DFT results

Compound & Symmetry & Case & Method & Remark & Result \\
\hline
IrCo6Ni5 & Cmmm & neutral Ni on the Co site (next to 4 Co, 2 Ir and 6 Ni), calculated in a cell of 36 atoms & PBEsol & - & DOS within ~0.4 eV of EF 1.235 states/eV per atom; spin polarization near EF -49.11 %; net spin magnetization integrated over the cell 39.83 μB; largest atomic spin magnetic moment 1.701 μB \\
Y8Ge5S & I-4 & - & HSEsol & - & DOS within ~0.4 eV of EF 0.613 states/eV per atom \\
Sn2Si6C7Ge & R3m & neutral Ge self-interstitial, calculated in a cell of 48 atoms & HSE06 & - & DOS within ~0.4 eV of EF 0.065 states/eV per atom \\
Mo3Al8 & C2/m & - & mBEEF & doubtful: the average over energy may be far from the value at the Fermi level itself, and can even change the other way & DOS within ~0.4 eV of EF 0.157 states/eV per atom \\
LaAgIn5 & P4/mmm & neutral La-on-Ag antisite, 28-atom cell & HSE06 & - & DOS within ~0.4 eV of EF 0.414 states/eV per atom \\
SrRhAuGa2 & P4/nmm & neutral Ga on the Sr site, calculated in a cell of 30 atoms & r²SCAN & - & DOS within ~0.4 eV of EF 0.399 states/eV per atom \\
MnNi5P & P4/mmm & neutral Ni-on-P antisite, 28-atom cell & PBEsol & - & DOS within ~0.4 eV of EF 1.031 states/eV per atom; spin polarization near EF 25.77 %; net spin magnetization integrated over the cell 15.14 μB; largest atomic spin magnetic moment 3.120 μB \\
Ta4Al2CN & P-3m1 & S on the N site, 1 of 4 replaced & HSE06 & - & DOS within ~0.4 eV of EF 0.300 states/eV per atom \\
MnNi2Al4 & R-3m & neutral vacant Ni site, calculated in a cell of 28 atoms & r²SCAN & - & DOS within ~0.4 eV of EF 0.393 states/eV per atom; spin polarization near EF -18.34 %; net spin magnetization integrated over the cell 12.43 μB; largest atomic spin magnetic moment 3.379 μB \\
Ti4Mo3Al9 & P4/mmm & W on the Ti site (site 2 of 3), 1 of 8 replaced & r²SCAN & - & DOS within ~0.4 eV of EF 0.556 states/eV per atom \\
WPt6Au & P4/mmm & Cu on the Au site, 1 of 4 replaced & r²SCAN & - & DOS within ~0.4 eV of EF 0.690 states/eV per atom \\
ScBiSe & P4/nmm & neutral H interstitial, 24-atom cell & LDA & - & DOS within ~0.4 eV of EF 0.519 states/eV per atom \\
Rh5In7 & I4mm & neutral Rh vacancy (10-fold site), 36-atom cell & HSE06 & - & DOS within ~0.4 eV of EF 0.424 states/eV per atom \\
La2Pd4AuAl3 & P-4m2 & neutral Al on the La site, calculated in a cell of 40 atoms & r2SCAN+SOC & - & DOS within ~0.4 eV of EF 0.542 states/eV per atom \\
ZrTaSn2S8 & P2/m & - & r²SCAN & - & DOS within ~0.4 eV of EF 0.234 states/eV per atom \\
YRhAl5 & P4/mmm & neutral Al on the Y site, calculated in a cell of 56 atoms & PBEsol & - & DOS within ~0.4 eV of EF 0.297 states/eV per atom \\